Calculated properties

| Compound | Case | Theory | Remark | Result |
|---|---|---|---|---|
| Si(100)-(2×1):NH2,H (1 NH2 + 1 H per dimer, all NH2 on one side of the row) | reaction N-H* + Sn(NMe2)4 → N-Sn(NMe2)3* + HNMe2 (first ligand exchange), in-plane supercell area of 1.18 nm² | r²SCAN+rVV10 | its k-points omit Γ, so the gap may be too wide | calculated gap of the thin slab with its surface states (before the step) 1.52 eV; calculated gap of the thin slab with its surface states (at the transition state) 1.55 eV; calculated gap of the thin slab with its surface states (after the step, with any gaseous product gone) 1.53 eV |
| chlorine-passivated Ge(100)-2×1 surface with one chlorine atom on each dimer atom | etch step (*Ge)2GeCl2 + H2O(g) → (*Ge)GeCl2(OH) + *GeH (H2O breaking the Ge-Ge back bond; once the site has reacted with 1 Cl2), simulation cell of 1.28 nm² | HSE06-D3(BJ)//r²SCAN+rVV10 | includes the strain of a crowded layer; its k-points omit Γ, so the gap may be too wide | calculated gap of the thin slab with its surface states (before the step) 1.66 eV; highest occupied level of the slab (before the step, relative to vacuum) -6.68 eV; lowest unoccupied level of the slab (before the step, relative to vacuum) -5.02 eV; calculated gap of the thin slab with its surface states (with the products adsorbed) 1.79 eV |
| α-cristobalite SiO2(101) surface with 4.9 single silanol groups/nm² | reaction In-O-H* + InMe3 → In-O-InMe2* + CH4 (next cycle's ligand exchange; following O-H* + InMe3 → O-InMe2* + CH4 and then O-InMe2* + H2O → O-InMe(OH)* + CH4 and then O-InMe(OH)* + H2O → O-In(OH)2* + CH4; the grafted In is bonded to one O and one OH of the surface), in-plane supercell area of 1.63 nm² | HSE06-D3(BJ)//r²SCAN+rVV10 | the reference surface relaxed to a lower form; the starting fragment isn't quite the equation's | calculated gap of the thin slab with its surface states (before the step) 6.40 eV; highest occupied level of the slab (before the step, relative to vacuum) -8.60 eV; lowest unoccupied level of the slab (before the step, relative to vacuum) -2.21 eV; calculated gap of the thin slab with its surface states (at the transition state) 4.25 eV |